First-principles data

crystal  symmetry  functional  result  experiment
AlB6Sb7  R3  PET-OMat-S (machine-learned potential)  shear modulus (Hill average) 66.10 GPa; Young's modulus (Hill average) 158.1 GPa; elastic constant C11 180.2 GPa; elastic constant C12 43.39 GPa; elastic constant C13 34.58 GPa; elastic constant C33 193.2 GPa  -
tetragonal Co<sub>2</sub>FeGa<sub>2</sub>Ir<sub>2</sub>Mn  P-4m2  PET-OMat-S (machine-learned potential)  shear modulus (Hill average) 69.68 GPa; Young's modulus (Hill average) 186.1 GPa; elastic constant C11 314.9 GPa; elastic constant C12 84.42 GPa; elastic constant C13 166.9 GPa; elastic constant C33 232.2 GPa  -
tetragonal Al<sub>6</sub>NiPtRh<sub>4</sub>  P4/mmm  PET-OMat-S (machine-learned potential)  shear modulus (Hill average) 67.12 GPa; Young's modulus (Hill average) 179.3 GPa; elastic constant C11 262.3 GPa; elastic constant C12 120.2 GPa; elastic constant C13 166.5 GPa; elastic constant C33 207.2 GPa  -
trigonal Al<sub>3</sub>NP<sub>2</sub>  P3m1  DFT (PBEsol)  shear modulus (Hill average) 47.12 GPa; Young's modulus (Hill average) 122.5 GPa; elastic constant C11 161.2 GPa; elastic constant C12 68.47 GPa; elastic constant C13 59.49 GPa; elastic constant C33 232.1 GPa  -
rhombohedral NiPtSi<sub>2</sub>Ti<sub>2</sub>  R3m  PET-OMat-S+D3(BJ) (machine-learned potential)  shear modulus (Hill average) 84.74 GPa; Young's modulus (Hill average) 218.2 GPa; elastic constant C11 281.5 GPa; elastic constant C12 116.6 GPa; elastic constant C13 108.5 GPa; elastic constant C33 307.4 GPa  -
La3In4Ge2  C2/m  MACE-MPA-0 (machine-learned potential)  shear modulus (Hill average) 29.11 GPa; Young's modulus (Hill average) 74.01 GPa; Poisson's ratio (Hill average) 0.271; longitudinal speed of sound in a polycrystal 3.722 km/s; transverse speed of sound in a polycrystal 2.085 km/s; elastic Debye temperature 227.2 K  -
orthorhombic La<sub>3</sub>Li<sub>2</sub>Sn<sub>2</sub>  Immm  MACE-MPA-0 (machine-learned potential)  shear modulus (Hill average) 16.83 GPa; Young's modulus (Hill average) 43.77 GPa; Poisson's ratio (Hill average) 0.300; longitudinal speed of sound in a polycrystal 3.307 km/s; transverse speed of sound in a polycrystal 1.768 km/s; elastic Debye temperature 190.4 K  -
tetragonal GeMg<sub>2</sub>O<sub>4</sub>  I-42d  rigid-ion Morse (force field)  shear modulus (Hill average) 31.61 GPa; Young's modulus (Hill average) 86.08 GPa; elastic constant C11 118.2 GPa; elastic constant C12 80.81 GPa; elastic constant C13 110.4 GPa; elastic constant C33 160.8 GPa  GeMg2O4 (spinel, Fd-3m): shear modulus = 110 GPa (single crystal, 298 K)